First-principles data

tetragonal cobalt gallium germanide CoGaGe in P4/nmm, no. 129 by PBEsol+DMFT => largest long-lived d-shell local moment in the paramagnetic state 0.285 μB, largest instantaneous d-shell magnetic moment 1.376 μB
triclinic Cu$_2$BaSb$_2$Se$_6$(010) surface in P$\bar{1}$, no. 2, 20.4 Å film by r2SCAN => CBM depth below vacuum 4.73 eV